{"formula": "amorphous mixed oxide of indium, gallium and zinc in the atomic proportions 2:1:3", "case": "O atom (neighbours Ga at 1.90 Å (which has 4 O), Zn at 2.04 Å (4 O), Zn at 2.19 Å (4 O), In at 2.21 Å (5 O); 2.19 Å from the defect) at an O vacancy (charge 0; the missing O was bonded to 3 In and 1 Zn; nearest metals In at 2.2 Å, In at 2.3 Å, Zn at 2.4 Å, Zn at 3.2 Å and Zn at 3.2 Å), smeared by 1 eV, energy axis anchored to the peak position measured for ZnO", "xc": "r2SCAN with half a core hole", "remark": "not checked against measurements; a learned potential made the glass; it may ionize in a larger cell; includes a lasting rearrangement of the glass", "O K-edge absorption cross section at the 1st of 2 peaks [Mb]": 1.24, "O K-edge absorption cross section at the 2nd of 2 peaks [Mb]": 0.45}
{"formula": "amorphous In-Ga-Zn oxide (In:Ga:Zn = 10:1:1)", "case": "O atom (neighbours Zn at 2.03 Å (which has 5 O), In at 2.11 Å (5 O), In at 2.16 Å (6 O), In at 2.28 Å (7 O)), defect-free, quenched sample 6, 1 eV broadening, energy scale calibrated to ZnO's measured peak", "xc": "r2SCAN with half a core hole", "remark": "not checked against measurements; a learned potential made the glass", "O K-edge absorption cross section at the 1st of 4 peaks [Mb]": 0.84, "O K-edge absorption cross section at the 2nd of 4 peaks [Mb]": 0.81, "σ_peak (O K-edge XAS, peak 3 of 4) [Mb]": 0.92, "O K-edge XAS intensity at the top of peak 4 of 4 (as a cross section) [Mb]": 0.56}
{"formula": "amorphous mixed oxide of indium, gallium and zinc in the atomic proportions 3:1:2", "case": "O atom (neighbours Zn at 1.89 Å (which has 4 O), Zn at 1.97 Å (4 O), In at 2.35 Å (6 O), In at 2.40 Å (6 O)), no defects, quench #7, broadening = 1 eV, energy calibrated to expt. ZnO peak", "xc": "LAK with a full core hole on r2SCAN geometries", "remark": "not checked against measurements; a learned potential made the glass", "O K-edge absorption cross section at the 1st of 2 peaks [Mb]": 0.82, "O K-edge absorption cross section at the 2nd of 2 peaks [Mb]": 0.87}
{"formula": "amorphous In-Ga-Zn oxide (In:Ga:Zn = 1:1:2)", "case": "O atom (neighbours Ga at 1.93 Å (which has 3 O), Zn at 1.96 Å (4 O), In at 2.13 Å (5 O), Zn at 2.25 Å (5 O); 3.06 Å from the defect) at an O vacancy (charge 0; the missing O was bonded to 2 Ga and 1 Zn; nearest metals Ga at 1.5 Å, Ga at 1.7 Å, Zn at 2.0 Å, Zn at 3.5 Å and Ga at 3.6 Å), 1 eV broadening, energy scale calibrated to ZnO's measured peak", "xc": "LAK with a full core hole on r2SCAN geometries", "remark": "not checked against measurements; a learned potential made the glass", "O K-edge absorption cross section at the 1st of 3 peaks [Mb]": 0.83, "O K-edge absorption cross section at the 2nd of 3 peaks [Mb]": 0.91, "σ_peak (O K-edge XAS, peak 3 of 3) [Mb]": 0.43}
{"formula": "a-InGaZnO4 cooled at a rate of 3 × 10¹² K/s", "case": "mean spectrum of 8 random O atoms, no defects, quench #7, broadening = 1 eV, energy calibrated to expt. ZnO peak", "xc": "r2SCAN with half a core hole", "remark": "not checked against measurements; a learned potential made the glass", "O K-edge XANES peak cross-section (only peak) [Mb]": 0.97}
{"formula": "amorphous mixed oxide of indium, gallium and zinc in the atomic proportions 2:2:1", "case": "O atom (neighbours Ga at 1.89 Å (which has 4 O), Zn at 2.00 Å (4 O), Ga at 2.03 Å (5 O), In at 2.24 Å (6 O)), no defects, quench #7, broadening = 1 eV, energy calibrated to expt. ZnO peak", "xc": "LAK with a full core hole on r2SCAN geometries", "remark": "not checked against measurements; a learned potential made the glass", "O K-edge absorption cross section at the 1st of 3 peaks [Mb]": 1.22, "O K-edge absorption cross section at the 2nd of 3 peaks [Mb]": 0.75, "σ_peak (O K-edge XAS, peak 3 of 3) [Mb]": 0.45}
{"formula": "amorphous ternary oxide containing indium and gallium in a mole ratio of 1 to 5", "case": "O atom (neighbours Ga at 1.83 Å (which has 5 O), Ga at 1.96 Å (5 O), In at 2.13 Å (6 O)), no defects, quench #7, broadening = 1 eV, energy calibrated to expt. ZnO peak", "xc": "LAK with a full core hole on r2SCAN geometries", "remark": "not checked against measurements; a learned potential made the glass", "O K-edge absorption cross section at the 1st of 2 peaks [Mb]": 1.17, "O K-edge absorption cross section at the 2nd of 2 peaks [Mb]": 0.68}
{"formula": "amorphous In-Zn oxide (In:Zn = 5:1)", "case": "O atom (neighbours In at 2.08 Å (which has 5 O), In at 2.12 Å (5 O), In at 2.24 Å (6 O), In at 2.27 Å (6 O); 3.43 Å from the defect) at an O vacancy (charge +2; the missing O was bonded to 4 In; nearest metals In at 2.3 Å, In at 2.5 Å, In at 2.6 Å, In at 2.7 Å and Zn at 3.2 Å), 1 eV broadening, energy scale calibrated to ZnO's measured peak", "xc": "LAK with a full core hole on r2SCAN geometries", "remark": "not checked against measurements; a learned potential made the glass", "O K-edge absorption cross section at the 1st of 3 peaks [Mb]": 0.94, "O K-edge absorption cross section at the 2nd of 3 peaks [Mb]": 0.68, "σ_peak (O K-edge XAS, peak 3 of 3) [Mb]": 0.51}